Simulation summary

According to r2SCAN+rVV10, the reaction Si-Si + H2O → Si-OH + H-Si of one molecule with one Si-Si bond in H12Si108 model of a-Si:H with 10% H (at one 2.35 Å bond picked as typical, with the attacked Si bonded to 4 Si, and the leaving Si to 4 Si at angles of 98°, 100° and 102° to the bond, in the product) (remark: a learned potential made the glass) has a distance from the attacked Si to the leaving Si of 3.64 Å, a distance from the attacked Si to the molecule's O of 1.68 Å, a distance from the molecule's O to the transferred H of 4.06 Å and a distance from the leaving Si to the transferred H of 1.50 Å.